Relaxed structures from a DFT study of Al on Ga's site at the As core of the 90° Shockley partial in GaAs (F-43m)

They can include metastable forms and reference structures, such as a clean host or a free molecule. Learned potentials proposed many of the starting structures, and made any amorphous part.

The defect in the dipole's cell (AlAs288Ga287), relaxed in r2SCAN:
576
Lattice="19.6274 -19.6999 0.0151 21.968 19.6999 -0.0305 0 0 16.0337" pbc="T T T"
Ga 22.723 -15.997 0.01
As 15.68 -13.529 0.01
As 22.624 -13.54 0.007
Ga 18.003 -12.709 0.011
As 10.981 -10.249 0.021
As 17.97 -10.249 0.008
Ga 20.291 -9.434 0.005
As 20.325 -6.975 0.006
As 27.201 -6.991 -0.001
Ga 22.642 -6.152 0.003
Ga 29.506 -6.204 0.022
Ga 8.596 -6.114 0.017
Ga 15.705 -6.138 0
As 8.503 -3.658 0.017
As 22.765 -3.692 0
As 29.562 -3.745 0.012
Ga 3.809 -2.865 0.014
Ga 18.192 -2.867 0
As 18.536 -0.423 0
Ga 1.104 0.416 0.021
As 35.445 2.828 0.003
As 21.142 2.871 -0.004
As 14.36 2.999 -0.01
Ga 16.642 3.749 -0.001
Ga 23.472 3.709 -0.007
Ga 37.757 3.713 -0.012
As 30.602 6.108 0.03
As 16.711 6.185 0.005
As 23.582 6.164 -0.003
Ga 19.003 6.99 -0.002
Ga 25.911 6.978 0.002
Ga 32.939 6.962 -0.001
As 12.133 9.407 -0.013
As 19.023 9.437 0.002
As 25.947 9.439 -0.002
Ga 14.429 10.202 0.026
Ga 21.319 10.265 -0.006
Ga 28.273 10.264 0.01
As 21.28 12.72 -0.01
As 28.246 12.727 -0.006
Ga 16.688 13.463 -0.009
Ga 23.582 13.544 -0.012
As 23.472 15.999 -0.022
Ga 18.847 16.799 -0.021
As 3.445 -0.415 0.077
Ga 7.908 0.397 0.057
Ga 30.586 3.623 0.085
As 14.405 12.642 0.07
Ga 31.871 -3.016 0.215
Ga 13.889 0.617 0.268
As 32.428 -0.626 0.724
Ga 11.645 0.607 1.302
As 34.722 -0.616 1.742
Ga 12.18 -6.048 1.943
As 12.242 -3.566 1.851
As 28.791 -0.474 1.948
Ga 24.328 0.428 1.932
As 10.97 2.929 1.894
Ga 8.704 7.008 1.944
As 16.982 -16.815 2.011
Ga 19.287 -15.984 2.015
As 19.171 -13.532 2.012
As 26.046 -13.508 1.988
Ga 14.473 -12.741 2.016
Ga 21.477 -12.715 2.009
As 14.467 -10.259 2.009
As 21.44 -10.26 2.007
As 28.306 -10.26 1.988
Ga 30.615 -9.512 2.001
Ga 9.818 -9.385 2.03
Ga 16.803 -9.431 2.014
Ga 23.742 -9.434 2.006
As 30.605 -7.083 2.01
As 16.842 -6.963 2.018
As 23.769 -6.981 2.005
As 9.829 -6.894 2.016
Ga 19.179 -6.152 2.011
Ga 26.074 -6.176 2
As 5.024 -3.669 2.026
As 19.308 -3.691 2.016
As 26.166 -3.718 1.997
Ga 35.104 -3.035 2.008
Ga 21.644 -2.857 2.001
Ga 28.469 -2.932 2.012
Ga 14.686 -2.808 1.978
As 21.974 -0.409 1.984
Ga 17.502 0.411 2.031
Ga 39.27 0.432 1.971
As 4.237 2.871 1.998
As 17.717 2.868 2.003
As 24.637 2.874 1.987
Ga 34.155 3.577 2.008
Ga 20.019 3.699 2.003
Ga 27.009 3.673 1.997
Ga 6.492 3.751 1.96
Ga 13.212 3.818 1.968
As 27.088 6.141 2
As 34.101 6.077 1.995
As 13.27 6.236 2.001
As 20.128 6.154 2.002
Ga 29.436 6.948 2.041
Ga 15.574 6.982 2.01
Ga 22.435 6.988 2.002
As 15.581 9.418 2.025
As 22.471 9.446 2.001
As 29.463 9.434 2.014
Ga 17.87 10.239 2.008
Ga 24.786 10.273 2.001
As 17.831 12.687 2.007
As 24.76 12.733 1.995
Ga 20.115 13.524 1.996
Ga 27.079 13.571 2.001
As 20.003 15.977 1.983
Ga 22.283 16.817 1.98
As 21.955 19.273 1.985
Ga 32.89 -6.304 2.116
Ga 7.345 -2.791 2.063
As 15.212 -0.399 2.059
Ga 4.647 0.423 2.064
As 31.708 2.774 2.138
As 32.853 -3.873 2.239
As 7.03 -0.338 2.202
Ga 31.034 0.399 2.454
As 11.756 -0.361 3.632
Ga 11.193 -2.749 3.912
As 38.073 -0.429 3.914
Ga 27.646 0.407 3.903
Ga 35.691 0.417 3.879
Ga 9.858 3.799 3.923
As 9.846 6.23 3.941
As 20.439 -16.824 4.018
Ga 22.732 -15.995 4.021
As 15.677 -13.541 4.015
As 22.619 -13.545 4.014
Ga 18.001 -12.717 4.014
Ga 24.911 -12.724 4.007
As 10.982 -10.259 4.026
As 17.972 -10.259 4.013
As 24.865 -10.277 4.007
Ga 27.16 -9.481 3.997
Ga 13.306 -9.384 4.005
Ga 20.292 -9.441 4.011
As 20.329 -6.983 4.01
As 27.158 -7.046 4.005
As 13.325 -6.896 3.983
Ga 29.466 -6.335 4.011
Ga 22.641 -6.154 4.007
Ga 15.682 -6.108 4.02
Ga 8.674 -5.998 4.027
As 29.459 -3.919 4
As 36.235 -3.768 4.032
As 22.761 -3.698 4.002
As 15.78 -3.642 4.029
As 8.7 -3.492 4.03
Ga 3.783 -2.877 4.019
Ga 25.075 -2.875 3.998
Ga 18.162 -2.848 4.017
As 3.442 -0.422 4.017
As 25.348 -0.421 3.973
Ga 1.125 0.421 3.994
Ga 14.055 0.395 4.046
Ga 20.873 0.421 4.022
As 28.149 2.83 4.024
As 14.286 2.868 3.956
As 21.155 2.872 4.003
As 35.415 2.859 3.996
As 7.574 2.996 3.989
Ga 16.58 3.682 4.001
Ga 23.486 3.704 3.995
Ga 37.754 3.701 3.978
As 16.681 6.137 4.011
As 23.596 6.166 4
Ga 32.941 6.948 4.008
Ga 12.136 7.014 4.002
Ga 18.98 6.96 4.006
Ga 25.926 6.99 4.001
As 12.129 9.441 4.009
As 19.011 9.413 4.007
As 25.97 9.46 4.001
Ga 14.438 10.192 4.038
Ga 21.307 10.251 4.005
Ga 28.301 10.304 4.01
As 21.271 12.706 4
As 28.306 12.788 3.999
Ga 16.687 13.481 4.019
Ga 23.572 13.533 3.996
As 23.454 15.987 3.987
Ga 18.849 16.818 3.98
As 18.525 -0.406 4.075
Ga 30.569 3.614 4.132
As 30.596 6.1 4.073
As 14.422 12.621 4.079
Ga 31.668 -3.044 4.243
Ga 8.07 0.607 4.288
As 31.154 -0.639 4.771
Ga 10.309 0.598 5.326
As 28.851 -0.622 5.762
As 34.775 -0.479 5.927
Ga 39.249 0.42 5.928
As 10.941 2.921 5.905
As 16.959 -16.824 6.016
Ga 19.272 -15.996 6.02
As 19.161 -13.541 6.021
As 26.044 -13.506 6.025
Ga 14.509 -12.699 6.019
Ga 21.47 -12.724 6.02
As 21.432 -10.268 6.018
As 28.308 -10.262 6.001
As 14.486 -10.232 6.006
Ga 30.609 -9.487 6.029
Ga 9.818 -9.39 6.03
Ga 16.818 -9.422 6.015
Ga 23.733 -9.445 6.01
As 30.603 -7.056 6.037
As 16.855 -6.963 6.009
As 23.755 -6.995 6.012
As 9.829 -6.899 6.028
Ga 19.189 -6.151 6.012
Ga 26.06 -6.205 6.011
Ga 12.176 -6.05 6.007
As 26.127 -3.758 6.011
As 4.999 -3.698 6.014
As 19.318 -3.696 6.008
As 12.23 -3.564 6.005
Ga 28.425 -3.027 5.985
Ga 21.653 -2.863 6.009
Ga 35.077 -2.944 6.018
Ga 7.306 -2.81 6.013
As 21.989 -0.417 6.017
Ga 24.306 0.439 5.997
As 4.234 2.876 6.013
As 17.696 2.864 6.011
As 24.621 2.884 6.008
Ga 13.232 3.71 5.969
Ga 20.013 3.687 6.004
Ga 26.976 3.701 6.001
Ga 34.235 3.693 6.038
Ga 6.499 3.754 6.018
As 20.123 6.146 6.009
As 13.257 6.16 5.99
As 27.077 6.162 6.013
As 34.155 6.156 6.011
Ga 8.709 6.998 5.962
Ga 15.554 6.956 6.017
Ga 22.433 6.976 6.004
Ga 29.421 6.976 6.049
As 15.574 9.399 6.038
As 22.468 9.435 6.006
As 29.457 9.452 6.022
Ga 17.867 10.219 6.012
Ga 24.783 10.258 6.005
As 17.838 12.666 6.01
As 24.75 12.717 5.999
Ga 20.115 13.529 6.002
Ga 27.066 13.548 5.997
As 20.004 15.987 5.989
Ga 22.286 16.826 5.99
As 21.973 19.286 5.965
Ga 32.898 -6.292 6.092
Ga 14.642 -2.78 6.056
As 6.749 -0.401 6.094
Ga 4.469 0.413 6.055
Ga 17.326 0.419 6.071
As 32.866 -3.858 6.173
As 14.933 -0.331 6.197
As 31.908 2.826 6.152
Ga 32.549 0.444 6.46
As 10.198 -0.388 7.636
Ga 10.815 -2.774 7.912
As 25.507 -0.42 7.938
Ga 27.898 0.42 7.897
Ga 35.929 0.392 7.883
Ga 9.873 3.768 7.925
As 20.431 -16.825 8.027
Ga 22.723 -15.997 8.026
As 15.68 -13.529 8.027
As 22.624 -13.54 8.024
Ga 18.003 -12.709 8.028
Ga 24.906 -12.681 8.016
As 10.981 -10.249 8.038
As 17.97 -10.249 8.024
As 24.879 -10.237 8.016
Ga 13.315 -9.413 8.014
Ga 20.291 -9.434 8.022
Ga 27.183 -9.44 8.005
As 20.325 -6.975 8.022
As 27.201 -6.991 8.016
As 13.356 -6.941 7.99
Ga 22.641 -6.152 8.018
Ga 29.505 -6.204 8.032
Ga 8.596 -6.114 8.034
Ga 15.705 -6.138 8.017
As 36.226 -3.795 8.005
As 8.503 -3.658 8.033
As 15.833 -3.683 8.011
As 22.764 -3.692 8.017
As 29.561 -3.745 8.028
Ga 3.809 -2.865 8.031
Ga 18.192 -2.867 8.017
Ga 25.083 -2.863 8.01
As 18.536 -0.423 8.017
As 38.224 -0.436 7.965
Ga 1.104 0.416 8.038
Ga 20.855 0.422 8
As 35.445 2.828 8.02
As 7.629 2.878 7.998
As 21.142 2.871 8.012
As 28.185 2.859 7.982
As 14.36 2.999 8.007
Ga 16.642 3.749 8.016
Ga 23.472 3.709 8.01
Ga 37.757 3.713 8.004
As 30.602 6.108 8.047
As 9.841 6.202 7.961
As 16.711 6.185 8.022
As 23.582 6.164 8.014
Ga 12.138 6.976 7.992
Ga 19.003 6.99 8.015
Ga 25.911 6.978 8.019
Ga 32.939 6.962 8.016
As 12.133 9.407 8.002
As 19.023 9.437 8.019
As 25.947 9.439 8.015
Ga 14.429 10.202 8.042
Ga 21.319 10.265 8.011
Ga 28.273 10.264 8.027
As 21.28 12.72 8.007
As 28.246 12.727 8.011
Ga 16.687 13.463 8.007
Ga 23.582 13.544 8.004
As 23.472 15.999 7.995
Ga 18.847 16.799 7.996
As 3.445 -0.415 8.094
Ga 7.908 0.397 8.074
Ga 30.586 3.623 8.102
As 14.404 12.642 8.084
Ga 31.871 -3.016 8.232
Ga 13.889 0.617 8.285
As 32.428 -0.626 8.741
Ga 11.645 0.607 9.318
As 34.721 -0.616 9.759
As 12.242 -3.566 9.868
Ga 24.328 0.427 9.949
As 10.97 2.929 9.911
As 16.981 -16.815 10.028
Ga 19.287 -15.984 10.032
As 19.171 -13.532 10.029
As 26.046 -13.508 10.004
Ga 14.473 -12.741 10.033
Ga 21.477 -12.715 10.026
As 14.467 -10.259 10.026
As 21.44 -10.26 10.023
As 28.305 -10.26 10.005
Ga 30.616 -9.512 10.015
Ga 9.818 -9.385 10.046
Ga 16.803 -9.431 10.031
Ga 23.742 -9.434 10.023
As 30.603 -7.082 10.023
As 16.842 -6.963 10.035
As 23.768 -6.981 10.02
As 9.829 -6.894 10.033
Ga 19.179 -6.152 10.028
Ga 26.071 -6.177 10.018
Ga 12.18 -6.048 9.959
As 5.024 -3.669 10.043
As 19.308 -3.691 10.033
As 26.166 -3.719 10.014
Ga 35.104 -3.036 10.025
Ga 21.644 -2.857 10.018
Ga 28.468 -2.929 10.027
Ga 14.686 -2.808 9.995
As 28.79 -0.473 9.964
As 21.974 -0.409 10.001
Ga 17.502 0.411 10.048
Ga 39.27 0.432 9.988
As 4.237 2.871 10.015
As 17.717 2.868 10.02
As 24.637 2.874 10.004
Ga 34.155 3.577 10.025
Ga 20.019 3.699 10.02
Ga 27.009 3.672 10.014
Ga 6.492 3.751 9.976
Ga 13.212 3.818 9.985
As 27.088 6.141 10.017
As 34.101 6.077 10.012
As 13.27 6.236 10.018
As 20.128 6.154 10.019
Ga 8.704 7.008 9.961
Ga 15.574 6.982 10.026
Ga 22.435 6.988 10.019
As 15.581 9.418 10.042
As 22.472 9.446 10.018
As 29.463 9.434 10.031
Ga 17.87 10.239 10.024
Ga 24.786 10.273 10.018
As 17.83 12.687 10.024
As 24.76 12.733 10.012
Ga 20.115 13.523 10.013
Ga 27.079 13.571 10.018
As 20.003 15.977 10
Ga 22.283 16.817 9.997
As 21.955 19.273 10.002
Ga 32.89 -6.306 10.129
Ga 7.345 -2.791 10.08
As 15.212 -0.399 10.076
Ga 4.647 0.423 10.081
Ga 29.436 6.947 10.058
As 7.03 -0.338 10.219
As 31.708 2.774 10.155
As 32.853 -3.873 10.256
Ga 31.034 0.399 10.47
As 11.756 -0.361 11.649
Ga 11.193 -2.749 11.929
As 38.073 -0.429 11.931
Ga 27.646 0.407 11.92
Ga 35.691 0.417 11.896
Ga 9.858 3.799 11.94
As 20.439 -16.824 12.034
Ga 22.732 -15.996 12.038
As 15.677 -13.541 12.032
As 22.619 -13.545 12.031
Ga 18.001 -12.717 12.031
Ga 24.91 -12.724 12.024
As 10.982 -10.259 12.043
As 17.972 -10.259 12.03
As 24.864 -10.278 12.024
Ga 27.158 -9.48 12.014
Ga 13.306 -9.384 12.022
Ga 20.292 -9.441 12.028
As 20.329 -6.983 12.027
As 27.159 -7.045 12.022
As 13.325 -6.896 11.999
Al 29.469 -6.331 12.029
Ga 22.641 -6.154 12.023
Ga 15.682 -6.108 12.037
Ga 8.674 -5.999 12.044
As 29.457 -3.917 12.015
As 36.234 -3.768 12.048
As 22.761 -3.698 12.019
As 15.78 -3.642 12.046
As 8.7 -3.492 12.047
Ga 3.783 -2.877 12.035
Ga 25.075 -2.875 12.015
Ga 18.162 -2.848 12.034
As 3.442 -0.422 12.034
As 25.348 -0.422 11.99
Ga 1.125 0.421 12.011
Ga 20.874 0.421 12.039
As 28.149 2.83 12.041
As 14.286 2.869 11.973
As 21.156 2.872 12.02
As 35.415 2.86 12.013
As 7.574 2.997 12.006
Ga 16.58 3.682 12.018
Ga 23.486 3.704 12.012
Ga 37.754 3.701 11.995
As 16.681 6.137 12.028
As 9.846 6.231 11.957
As 23.596 6.166 12.017
Ga 32.941 6.949 12.025
Ga 12.136 7.015 12.019
Ga 18.98 6.96 12.022
Ga 25.926 6.99 12.018
As 12.128 9.442 12.025
As 19.01 9.413 12.024
As 25.97 9.459 12.017
Ga 21.307 10.251 12.022
Ga 28.301 10.304 12.027
As 21.27 12.706 12.017
As 28.306 12.788 12.016
Ga 16.686 13.48 12.036
Ga 23.572 13.533 12.013
As 23.454 15.987 12.003
Ga 18.849 16.818 11.997
As 18.525 -0.406 12.091
Ga 14.055 0.395 12.063
Ga 30.569 3.614 12.149
As 30.596 6.1 12.09
Ga 14.438 10.192 12.054
As 14.42 12.622 12.095
Ga 31.667 -3.042 12.26
Ga 8.07 0.607 12.305
As 31.154 -0.638 12.788
Ga 10.309 0.598 13.343
As 28.852 -0.621 13.779
As 34.775 -0.479 13.944
Ga 39.248 0.421 13.945
As 10.941 2.921 13.921
As 16.959 -16.824 14.033
Ga 19.272 -15.996 14.037
As 19.161 -13.541 14.038
As 26.044 -13.506 14.042
Ga 14.51 -12.699 14.036
Ga 21.47 -12.724 14.037
As 21.432 -10.268 14.035
As 28.309 -10.261 14.018
As 14.486 -10.232 14.023
Ga 30.611 -9.486 14.048
Ga 9.818 -9.39 14.047
Ga 16.818 -9.422 14.032
Ga 23.733 -9.445 14.027
As 16.856 -6.963 14.026
As 23.754 -6.995 14.03
As 9.829 -6.899 14.045
Ga 19.189 -6.151 14.029
Ga 26.058 -6.206 14.027
Ga 12.176 -6.05 14.024
As 26.127 -3.758 14.027
As 4.999 -3.699 14.031
As 19.318 -3.696 14.025
As 12.23 -3.563 14.022
Ga 28.425 -3.025 14.003
Ga 21.654 -2.864 14.026
Ga 35.077 -2.944 14.035
Ga 7.306 -2.81 14.03
As 21.989 -0.417 14.034
Ga 24.306 0.439 14.014
As 4.234 2.876 14.03
As 17.696 2.864 14.028
As 24.621 2.884 14.025
Ga 13.231 3.711 13.986
Ga 20.013 3.687 14.021
Ga 26.976 3.701 14.018
Ga 6.499 3.754 14.035
As 20.123 6.146 14.025
As 13.257 6.16 14.007
As 27.077 6.162 14.03
As 34.155 6.156 14.028
Ga 8.709 6.999 13.979
Ga 15.554 6.956 14.034
Ga 22.433 6.976 14.021
As 22.468 9.435 14.023
As 29.457 9.452 14.039
Ga 17.867 10.219 14.028
Ga 24.783 10.258 14.021
As 17.838 12.666 14.027
As 24.75 12.717 14.016
Ga 20.115 13.529 14.019
Ga 27.066 13.548 14.014
As 20.004 15.987 14.006
Ga 22.286 16.826 14.006
As 21.973 19.286 13.981
As 30.603 -7.053 14.057
Ga 32.9 -6.294 14.113
Ga 14.642 -2.78 14.073
As 6.749 -0.401 14.111
Ga 4.469 0.413 14.071
Ga 17.326 0.419 14.088
Ga 34.235 3.693 14.055
Ga 29.421 6.976 14.066
As 15.574 9.399 14.055
As 32.865 -3.859 14.189
As 14.933 -0.331 14.213
As 31.908 2.827 14.169
Ga 32.55 0.445 14.477
As 10.199 -0.388 15.653
Ga 10.815 -2.774 15.929
Ga 27.899 0.419 15.915
Ga 35.929 0.392 15.9
Ga 9.873 3.768 15.941
As 20.431 -16.825 16.043
Ga 24.906 -12.681 16.033
As 24.879 -10.237 16.033
Ga 13.315 -9.413 16.031
Ga 27.183 -9.44 16.022
As 13.356 -6.941 16.007
As 36.226 -3.795 16.021
As 15.833 -3.683 16.028
Ga 25.084 -2.863 16.026
As 25.507 -0.42 15.955
As 38.224 -0.436 15.982
Ga 20.855 0.422 16.017
As 7.629 2.878 16.015
As 28.185 2.859 16
As 9.841 6.202 15.978
Ga 12.138 6.976 16.009
